Computed values

compound, symmetry, theory, compression modulus [GPa]
Fe4CaO6, "Cmcm, no. 63", r²SCAN+rVV10, 184
AgSbS16F6, C2/c, r²SCAN+rVV10, 14
Ti2MnS6, "P-3m1, no. 164", r²SCAN+U, 28
Ni4TaP2, "P4_2/mnm, no. 136", r²SCAN+rVV10, 243
Nb5Sr5O17, "Pnnm, no. 58", r2SCAN, 118
V2Ta2BaO11, "R-3m, no. 166", r2SCAN, 95
InGeTe, "R-3m, no. 166", r²SCAN+rVV10, 29
Cr3InMg2S8, "R-3m, no. 166", r2SCAN, 82
LaTeI, Pnma, r2SCAN, 32
Sr2Mg5Ag5, Pmmm, r2SCAN, 47
Ti5Te4, "I4/m, no. 87", PBEsol, 78
BaLi2GeTe4, "I-42m, no. 121", r2SCAN, 27
NiYC2, "Amm2, no. 38", r2SCAN, 166
HgAg2GeSeS3, "Pmn2_1, no. 31", r²SCAN+rVV10, 55
InNi2Pr4B6, "R-3m, no. 166", r2SCAN, 96
Al4Sc5, "P6_3/mcm, no. 193", PBEsol, 74
Ni3Ge2, "Pnma, no. 62", r2SCAN, 173
ZrMg2N2, "P-3m1, no. 164", r²SCAN+rVV10, 121
Mg2GeSiN4, "Pmn2_1, no. 31", r2SCAN, 174
PdTeI2, "P-1, no. 2", r²SCAN+rVV10, 21
Y4N3S, "R-3m, no. 166", r2SCAN, 142
Ta2CoZn2O8, "C2/c, no. 15", r2SCAN, 154
Sn3Mg2O8, "P6_3mc, no. 186", r2SCAN, 132
MoV3O6, "R3, no. 146", r2SCAN, 213